Calculated properties

| compound | symmetry | system | method | remark | result |
|---|---|---|---|---|---|
| NH₃ on the Si/Ti-terminated (0001) surface of Ti₅Si₃ | - | - | RPBE//rev-vdW-DF2 | the same calculation in rev-vdW-DF2 missed its lab check on binding energies; the program warned about an electronic state | adsorption free energy in the harmonic approximation at 200 °C and 10 Pa 0.33 eV; adsorption free energy in the harmonic approximation at 300 °C and 10 Pa 0.55 eV; adsorption free energy in the harmonic approximation at 400 °C and 10 Pa 0.77 eV |
| CH₃-Si(111) (every atop Si site bearing one CH₃) | - | etch step (*Si)3Si(CH3) + H2O(g) + H2O(g) → (*Si)2Si(CH3)(OH) + *SiH + H2O(g) (H2O breaking the Si-Si back bond, with a second H2O as the proton's relay), simulation cell of 1.15 nm² | RPBE//r2SCAN+rVV10 | r2SCAN+rVV10 missed its lab check on barriers; a higher saddle may lie on the way; the saddle covers only a later part of the step | activation barrier relative to the adsorbed reactants 4.74 eV; energy of the transition state with respect to the infinitely separated reactants 4.65 eV |
| gas-phase abstraction reaction of H atoms with ScCl₃ to give ScCl₂ and HCl | - | - | ωB97M-V//ωB97X-D3(BJ) | - | Eckart tunneling coefficient of the highest-lying transition state at 100 °C 1; Eckart tunneling coefficient of the highest-lying transition state at 200 °C 1; Eckart tunneling coefficient of the highest-lying transition state at 300 °C 1; Eckart tunneling coefficient of the highest-lying transition state at 400 °C 1 |
| β-Si3N4(0001) with 6.0 NH2 and 6.0 NH per nm² | - | band of the bend of NH bonded to two Si (the lower in wavenumber of 2 such; one mode per cell) at the reacting site before the step N-H* + Hf(NMe2)4 → N-Hf(NMe2)3* + HNMe2, 1.5 nm² cell | DFT (PBEsol) | such values missed their lab check in r2SCAN+rVV10 | harmonic vibrational wavenumber ν̃ 821 cm-1 |
| amorphous oxide of In and Zn in the atomic ratio 1:1 | - | O atom (neighbours Zn at 1.97 Å (which has 4 O), In at 2.12 Å (6 O), In at 2.16 Å (6 O), Zn at 2.22 Å (5 O)), pristine, quenched model 2, 1 eV broadening, energies calibrated against the measured ZnO peak | r2SCAN with half a core hole | not checked against measurements; a learned potential made the glass | O K-edge absorption cross section at the 1st of 3 peaks 1.35 Mb; absolute height of the 2nd of 3 peaks in the oxygen K-edge absorption spectrum 0.92 Mb; oxygen K-edge X-ray absorption cross section at peak 3 of 3 0.41 Mb |
| gas-phase dissociative electron attachment e⁻ + InMe2(OAc) → InMe(OAc)⁻ + CH3 | - | - | ωB97M-V//ωB97X-D3(BJ) | not checked against measurements | thermochemical onset at 0 K 1.03 eV |
| N₂H₄ on clean W(110) | - | molecular adsorbate, areal density 0.88 nm⁻² | RPBE | - | shortest bond length between an N atom of the adsorbate and an W atom of the surface 2.33 Å |
| m-HfO₂ | - | Na replacing Hf, spin state with total moment 1 μB for defect charge 0 and 0 μB for defect charge -1, metastable form of the defect at charge -1 | hybrid DFT (HSE06) | the carrier changes its orbital on the way; one vibration describes it poorly; the host also self-traps holes; such barriers missed their lab check, and real ones can be far lower | hole capture barrier from Marcus theory (initial charge state -1) 0.00 eV |
| dissociation of adsorbed N₂H₄ into 2 adsorbed NH₂ on Ru(0001) at a Cp precoverage of 1.3 nm⁻² | - | in-plane cell area 1.59 nm² | harmonic transition-state theory on optB88-vdW//rev-vdW-DF2 | the same calculation in rev-vdW-DF2 missed its lab check on clean surfaces' barriers | log10 of the forward rate constant in s⁻¹ at 200 °C 10.7; log10 of the forward rate constant in s⁻¹ at 300 °C 11.1; log10 of the forward rate constant in s⁻¹ at 400 °C 11.4; lg(k_rev/s⁻¹) at 300 °C, site-normalised, unit coverages -5.9 |
| dissociation step *OC(O)C(O)CC(O)O → *CC(O)C(O)O + *CO₂ on the (111) facet of Cu | - | - | optB88-vdW//rev-vdW-DF2 | the same calculation in rev-vdW-DF2 missed its lab check | barrier height from the adsorbed reactant to the transition state 0.69 eV |
| first transition state in the aqueous cleavage of the Si-Si bond of SiH2(OH)-Si(SiH3)2GeH3 (a cluster model of SiGe) by HF | - | 3 further explicit waters, etchant at 1 mol/L, associative path; at this point: Si-F forms and 2 H transfers | B3LYP-D4/C-PCM | - | Si–Si(leaving group) distance 2.369 Å; modulus of the imaginary frequency ωi 532 cm-1; length of the forming Si–F bond 1.949 Å; angle of the bond being formed to the leaving-group bond 86 ° |
| copper at the Σ5 (001) twist grain boundary in face-centered cubic rhodium | - | one solute per 0.72 nm² of boundary area | RPBE | only its sign in r2SCAN was checked against measurements | effect of solute on work of separation, per solute atom, Rice-Wang (positive = cohesion-enhancing, negative = embrittling), ground-state solute site on either fracture surface -0.30 eV |
| a-Al₂O₃/a-In₃GaZn₂O₈ interface with a nearby oxygen vacancy | - | interface 1, depth 5.2 Å into a-Al₂O₃, 4 aluminum neighbors | hybrid DFT (HSE06) | one site in one model; one charge is only metastable; a nearby site is lower; a lower state of another sort isn't counted; a lower structure may be missing; this method missed its lab check | (+2/+1) charge transition level above the VBM of amorphous In₃GaZn₂O₈ 3.89 eV; E_CBM(a-In₃GaZn₂O₈) − ε(+2/+1) -1.62 eV; (+2/+1) charge transition level above the VBM of amorphous Al₂O₃ 3.97 eV; E_CBM(a-Al₂O₃) − ε(+2/+1) 1.46 eV; (+2/0) charge transition level above the VBM of amorphous In₃GaZn₂O₈ 3.52 eV; E_CBM(a-In₃GaZn₂O₈) − ε(+2/0) -1.26 eV |
| wurtzite Al0.75Sc0.25N with Si on 18.8% of the cation sites and compensating vacancies on 6.25% of the cation sites | - | stress-free, one quasi-random Al24Sc12Si9N48 cell | hybrid DFT (HSE06) | this method missed its lab check | theoretical bandgap (counting any defect levels) 3.85 eV |
| low-density non-crystalline InGaZnO₄ (mass density 5.53 g/cm³) | - | O atom (of a hydroxyl; neighbours Ga at 1.92 Å (which has 4 O), Ga at 1.92 Å (4 O); H at 0.983 Å; 0.98 Å from the defect) at interstitial H (charge -1; as a hydroxyl; nearest metals Ga at 2.3 Å, Ga at 2.4 Å, Ga at 3.0 Å, Ga at 3.0 Å and Ga at 3.1 Å) | DFT (r2SCAN) | such values missed their lab check; a learned potential made the glass; metals trap two of the electrons, and in HSE06 such forms are almost never as stable as charge +1; includes a lasting rearrangement of the glass | ¹⁷O quadrupole coupling constant (C_Q) 7.18 MHz; electric field gradient asymmetry parameter 0.57 |
| aqueous reaction Si(NHSiH₃)F₂-NHSiH₃ + F⁻ (Si–N cleavage, SiN_x cluster model) | - | extra explicit waters: 3, etchant: 1 M, mechanism: associative | ωB97M-V/C-PCM//B3LYP-D4 | this method missed its lab check | G(reactant complex) − G(separated reactants) at 25 °C 24.5 kJ/mol; activation free energy ΔG‡ from the isolated reactants to TS1 at 25 °C (H transfer with formation of the Si-O bond) 42.8 kJ/mol; G_rel of the 1st intermediate (adduct, T = 25 °C, referenced to separated reactants) 9.5 kJ/mol; ΔG(TS2, 2 H transfers) vs. separated reactants at 25 °C 45.3 kJ/mol; G_rel of intermediate 2 (adduct, 25 °C, reference: reactants at infinite separation) 8.2 kJ/mol; Gibbs energy ΔG of transition state 3 (silicon–fluorine bond formation) at 25 °C with respect to the reactants at infinite separation 44.5 kJ/mol |
| gaseous Mo(CO)3(NMe3) | - | name: tricarbonyl(trimethylamine)molybdenum | ωB97M-V//ωB97X-D3(BJ) | not checked against measurements | adiabatic electron affinity Eea 0.52 eV |
| the reaction Ir(acac)3* → Ir(CH3C(O)CC(CH3)O)(acac)2* + H* on Ir(111) precovered with 23.6 B per nm² | - | 1.61 nm² cell, acac: acetylacetonate | harmonic transition-state theory on rev-vdW-DF2 | this method missed its lab check on clean surfaces' barriers; the search may have missed a lower arrangement of the layer | log10 of the forward rate constant in s⁻¹ at 200 °C -2.1; log10 of the forward rate constant in s⁻¹ at 300 °C 0.6; log10 of the forward rate constant in s⁻¹ at 400 °C 2.4; log10 of the fraction of gas-phase collisions with the surface that lead to reaction at 300 °C -5.3 |
| Ge-substituted anatase TiO₂ (1 Ge on Ti sites per 8 formula units) | - | stress-free P4̄2m crystal, ideal anatase frame, a no longer than b | DFT (PBEsol) | the same calculation in PBEsol on the r2SCAN+rVV10 structure missed its lab check | optical dielectric constant along the a axis 6.44; ε∞ along b 6.44; ε∞ along c 6.07 |
| gas-phase reaction TaCl2(NMe2)3 → TaCl2(NMe2)2 + NMe2 | - | - | a collision-limit estimate on ωB97M(2)//PBE0-D3(BJ) | not checked against measurements | log10(k∞,max/s⁻¹) at 200 °C -13.1; log10(k∞,max/s⁻¹) at 300 °C -7.5; log10(k∞,max/s⁻¹) at 400 °C -3.5 |
| gaseous As(OH)2⁻ | - | singlet, anion of: dihydroxoarsenic | ωB97X-D3(BJ) | - | vibrational zero-point energy 0.736 eV; lowest harmonic wavenumber ν̃_min 227 cm-1; highest normal-mode frequency (harmonic) 3894 cm-1 |
| Al–O scission reaction between HCl and a water-solvated aluminum silicate cluster (Al(OH)₂(H₂O)-OSi(OH)₃) | - | extra explicit H2O: 3, etchant: 1 mol/L, preassociated, pathway: metal binds incoming ligand first | LC-ωPBE-D3(BJ)/SMD//B3LYP-D4 | this method missed its lab check; includes the metal's uptake of water; the metal may hold too few waters; forms with a further bridge, which can be much lower, were left out | G(reactant complex) − G(separated reactants) at 25 °C -27.3 kJ/mol; Gibbs free energy of the first transition state (Al-Cl bond formation) relative to the separated reactants at 25 °C -17.9 kJ/mol; Gibbs free energy of the first intermediate (bond intact, new non-water ligand on the metal) relative to the separated reactants at 25 °C -33.4 kJ/mol; G_rel of the 2nd TS (H transfer, 25 °C, reference: reactants at infinite separation) 5.1 kJ/mol; ΔG(IM2) relative to isolated reactants (bond unbroken, new metal-bound group other than H₂O, T = 25 °C) 1.3 kJ/mol; relative Gibbs energy of TS3 (Al-O scission, 25 °C, separated reactants = 0) 14.8 kJ/mol |
| the gas-phase ion-pair formation e⁻ + GeCl3Br → GeCl2Br⁺ + Cl⁻ + e⁻ | - | - | ωB97M-V//ωB97X-D3(BJ) | not checked against measurements | thermochemical onset at 0 K 8.49 eV |
| zinc-blende GeSi | F-43m | interstitial F, ordered model, charge -1, no free-carrier scattering, 1e20 defects/cm³ | HSE06 (partly with r2SCAN force constants) + T-matrix and Boltzmann transport | the same calculation in r2SCAN missed its lab check on dopants that give free carriers; the real, disordered material conducts heat much less well | LTC at room temperature with a 20 nm boundary MFP 9.42 W/m-K; LTC at room temperature with a 100 nm boundary MFP 22.8 W/m-K; LTC at room temperature with a 1000 nm boundary MFP 49.4 W/m-K |
| tetragonal (P42/nmc) ZrO2 with La on 12.5% of the cation sites and compensating vacancies on 3.12% of the O sites, with the dopants filling adjacent cation planes in turn, normal to the polar phase's a axis | - | stress-free, Zr28La4O62 cell | DFT (r2SCAN) | not checked against measurements; the tetragonal cell is distorted, and is tetragonal only on average | pseudocubic lattice parameter, shortest axis 5.171 Å; length of the middle pseudocubic axis 5.213 Å; longest pseudocubic lattice parameter 5.227 Å |
| CH₃-terminated amorphous SiO₂ (4.1 Si-CH₃ nm⁻²) | - | Zr atom (in a molecule with no bond to the surface; bonded to 3 N and 5 C) of intact adsorbed ZrCp(NMe2)3, 0.69 nm⁻² coverage | r2SCAN ΔSCF on r2SCAN+rVV10 geometries | its lab check passed, but had no case like this; one small patch, and a learned potential made the glass; its calibration, in a metal, may not carry over; less sure for a transition metal in a compound | Zr 3d5/2 binding energy (referenced to the vacuum level of the adsorbate-free surface, calibrated to one measured line) 184.78 eV |
| free-standing brookite TiO₂(100) slab with 6 cation layers | - | 9.2 × 5.4 × 5.1 Å cell setting, +2% equibiaxial strain, adsorbate-free | r2SCAN+rVV10 | not checked against measurements | layer-averaged bond length for cation layer 1 (layer 1 outermost, both faces averaged) 1.855 Å; layer-averaged bond length for cation layer 2 (layer 1 outermost, both faces averaged) 1.949 Å; layer-averaged bond length for cation layer 3 (layer 1 outermost, both faces averaged) 1.954 Å |
| N₂TaTi | I4₁/amd | vacancy-mediated migration of Co, ordered alloy, substitutional on the N site, paired with a N vacancy | PBEsol on r2SCAN geometries | the same calculation in r2SCAN missed its lab check | activation energy of diffusion at a fixed vacancy concentration 1.91 eV |
| an intermediate of the gas-phase ligand exchange Al(CH3)3 + AlI3 → Al(CH3)2I + Al(CH3)I2 | - | singlet, with both the old and the new bonds | r2SCAN-D4//ωB97X-D3(BJ) | not checked against measurements | H_rel (298 K, separated reactants as zero) -105.1 kJ/mol |
| gas-phase abstraction MoH2Cp2 + NH2 → MoHCp2 + NH3 | - | - | PW6B95-D3(BJ)//ωB97X-D3(BJ) | the same calculation in ωB97M-V missed its lab check on activation energies | 298 K activation enthalpy for the doublet channel measured from the separated-reactant asymptote -11.6 kJ/mol |
| Mo(cyclo[CCHCHCHCH]) adsorbed on Mo(111) | - | - | rev-vdW-DF2 | this method missed its lab check | formation energy E_f with respect to solid molybdenum and gaseous CH₄ and H₂ 4.13 eV |
| wurtzite AlN | - | O replacing N next to Y replacing Al, ground-state structure at each charge state q | DFT (r2SCAN) | not checked against measurements | lowest principal value of the elastic dipole tensor for q = +1, EF = E_VBM (positive = expansive) 11.1 eV; second-largest principal value of the elastic dipole tensor Pij at q = +1 with the Fermi level at the valence band edge (positive sign for expansion) 14.1 eV; elastic dipole tensor, max. principal value (q = +1, EF at VBM, > 0 for expansion) 17.8 eV |